Calculated properties

With DFT (PBEsol), we obtain for Mg6ZnO7 (space group R-3m) a lattice constant a of 2.985 Å, a lattice constant c of 51.11 Å, a density of 4.083 g/cm³ and a mean distance to the nearest neighbour of 2.105 Å.
With DFT (PBE), we obtain for CuAu-ordered GaAlN2 (space group P-4m2) (-1.5% uniaxial strain along [001]) a lattice constant a of 3.185 Å, a lattice constant c of 4.395 Å, a density of 4.646 g/cm³, a mean distance to the nearest neighbour of 1.920 Å, a shortest distance from Ga to its first shell of neighbours of 1.966 Å and a longest distance from Ga to its first shell of neighbours of 1.966 Å.
With DFT (PBE), we obtain for 2H-CuInO2 (pressure: 3 GPa) a lattice constant a of 3.310 Å, a lattice constant c of 11.69 Å, a density of 6.300 g/cm³, a mean distance to the nearest neighbour of 1.937 Å and a mean distance from the In site to its 6 nearest neighbours of 2.189 Å.
With DFT (PBEsol), we obtain for ZnCdS2 (space group #6) ((001) plane strained biaxially by +0.75%) a lattice constant a of 6.911 Å, a lattice constant b of 3.969 Å, a lattice constant c of 13.10 Å, a density of 4.541 g/cm³, a mean distance to the nearest neighbour of 2.385 Å and a shortest distance from Cd to its first shell of neighbours of 2.475 Å.